r2SCAN predicts that one N atom replacing one O atom in amorphous In-Ga-Zn oxide (In:Ga:Zn atomic ratio 2:1:2) (charge +1, as N bonded to an O, with O bonded to Zn at 1.99 Å, Ga at 2.11 Å, Ga at 2.19 Å, and N bonded to Zn at 2.02 Å, In at 2.14 Å, In at 2.17 Å) (remark: a learned potential made the glass) has a d(O–N) of 1.519 Å, a maximum harmonic wavenumber ν̃_max of the defect atoms, host held fixed of 768 1/cm, a net charge on that O (Bader partitioning) of -0.92 e and a net charge on that N (Bader partitioning) of -0.87 e. PBEsol + dilute-defect thermodynamics gives Mo vacancy in Mo3Al (space group Pm-3n) (remark: the same calculation in r2SCAN missed its lab check on diffusion in compounds) an Arrhenius formation energy at 300 °C at exact stoichiometry of 3.26 eV, an effective formation energy at 300 °C with 0.2 at.% excess Al of 2.92 eV and an effective formation energy at 300 °C with 0.2 at.% excess Mo of 3.60 eV. r2SCAN gives an O atom (bonded to 3 Ga; 3.39 Å from the defect) (the lower in shift of 2 such) at interstitial H (charge -1; as a hydroxyl; nearest metals Ga at 2.0 Å, Ga at 2.5 Å, Ga at 2.5 Å, Ga at 3.1 Å and Ga at 3.7 Å) in amorphous Ga2O3 (remark: not checked against measurements; a learned potential made the glass; metals trap two of the electrons, and in HSE06 such forms are almost never as stable as charge +1; without the cell's charged background, about 0.2 eV higher per unit of positive charge; with the core hole its sign may differ) an O 1s binding energy shift in the initial-state approximation, relative to the O mean in the pristine film of -0.28 eV and an initial-state contribution to the O 1s binding energy shift, referenced to the same atom with no defect present of -0.07 eV. RPBE ΔSCF on r2SCAN+rVV10 geometries gives a surface Ti atom (bonded to H and 5 N; 0.1 Å below the adsorbate-free surface's top heavy atom; one of 4 alike) beside reacted trisilylamine (rearranged) on bare TiN(100) (coverage 0.86 per nm²) (remark: its lab check passed, but had no case like this; other products may be lower) a Ti 2p3/2 relative binding energy (substrate line set to zero) of -0.03 eV.